DFT results

Calculations on AlCdCuTe₃ (Cm, no. 8) with r2SCAN yield a unit-cell edge length a of 14.53 angstrom, a length of lattice vector b of 4.366 angstrom and a lattice constant c of 6.241 angstrom.
Calculations on a thin film exposing the (100) face of CaGaSiZn₂ (about 8 Å thick (on the ordered crystal's own axes), with La for the outermost Ca) with r2SCAN (remark: doubtful) yield a density of states within about 0.2 eV of the Fermi energy of 0.209 states/eV per atom.
Calculations on CdCs₂O₄Pb (P2/m, no. 10) with MACE-MPA-0 (machine-learned potential) yield a VRH shear modulus G of 29.72 GPa, a Young's modulus (Voigt–Reuss–Hill average) of 78.00 GPa, a max. Γ phonon freq. (computed cell) of 443.4 1/cm, a Poisson's ratio νH in the Hill approximation of 0.312, a polycrystalline longitudinal sound velocity of 3.889 km s⁻¹ and a polycrystalline transverse sound velocity of 2.032 km s⁻¹.
With PBEsol, we obtain for Cd₂S₃SeZn₂ (Cm, no. 8) (remark: doubtful) a one-third of the trace of the high-frequency dielectric tensor of 6.475 and an isotropically averaged refractive index n(λ → ∞) of 2.545.
Calculations on a neutral Ti vacancy defect in a sheet of Se₁₀Sn₂Ti₂Zr (30-atom cell) with r2SCAN (remark: doubtful) yield an E_vac − EF of 6.0 eV.
With r2SCAN, we obtain for a neutral Se vacancy defect in Hg₄SSe₂Te (I-42m, no. 121) (32-atom cell, from the pure elements) a formation energy E_f of 1.4 eV.
With WC, we obtain for the (10-10) surface of CaAg2In (P63/mmc) (8.2 Å film) a calculated bandgap of 0.0 eV.
Calculations on a neutral Zr vacancy (site 3 of 3) in HfZr3NbN5 (R3m) (30-atom cell, from the pure elements) with MACE-MPA-0 (machine-learned potential) yield a formation energy E_f of 2.7 eV.
With r2SCAN, we obtain for a Cu-for-Zn substitution in FeO₃Zn (R-3, no. 148) (1 in 8) (remark: doubtful: the cells may differ in a second way, such as a distortion that only some of them made, so their differences needn't come from the stated change) a mean dopant–neighbour distance over the 3 closest atoms of 2.007 angstrom.
Calculations on an ultrathin sheet of Hf₃Te₈Ti (R-3m, no. 166) (1 layer) with r2SCAN+D3(BJ) yield a ΔHf of -0.8 eV per atom.
With PBEsol, we obtain for Co₄NiPd(1 1 0) surface (Amm2, no. 38) (6.4 Å film) a net magnetization of 1.4 μ_B/atom.
With r2SCAN, we obtain for a Cd-for-Ag substitution (site 2 of 2) in Ag₂HgLa₄Sn (Pmmm, no. 47) (25% Cd) a unit-cell edge length a of 3.888 angstrom, a length of lattice vector b of 7.727 angstrom, a lattice constant c of 7.843 angstrom, a mean dopant–neighbour distance over the 8 closest atoms of 3.383 angstrom and a relative variation of the volume per atom of 1.400 %.